We ran TPSS on HfTaC₂ (P4/mmm) (remark: doubtful: it includes the strain energy of another functional's geometry) and found that its energy of mixing from TaC and HfC in the Fm-3m structure is -26.22 meV/atom.